{"compound": "Zn3BeTe4", "space_group": "P-43m", "system": "(100) surface, ending in half a plane of Zn over 2 Te", "method": "r2SCAN+rVV10", "depth of empty surface states below the conduction band minimum [eV]": 0.30, "mean tensile surface stress (τ11 + τ22)/2 [N/m]": -0.2}